First-principles data

r2SCAN meta-GGA run on InGaZnO₄ (amorphous, quench rate = 270 K/ps), Zn atom (bonded to 3 O; to 4 O without the defect; 2.72 Å from the defect) at interstitial H (charge -1; as a hydroxyl; nearest metals Ga at 2.4 Å, In at 2.5 Å, Zn at 2.6 Å, In at 2.7 Å and Zn at 2.7 Å) (remark: not checked against measurements; a learned potential made the glass; it may ionize in a larger cell; metals trap two of the electrons, and in HSE06 such forms are almost never as stable as charge +1; includes a lasting rearrangement of the glass; without the cell's charged background, about 0.2 eV higher per unit of positive charge; with the core hole its sign may differ) finished: initial-state Zn 1s core-level binding energy shift relative to the Zn average in the defect-free film = 0.66 eV, initial-state zinc 1s core-electron binding energy minus that of the same atom without the defect = 0.65 eV